DFT results

DFT (PBEsol) run on As1 Pt1 Sb1 Sr1 (Cm) finished: E_f = -0.8 eV per atom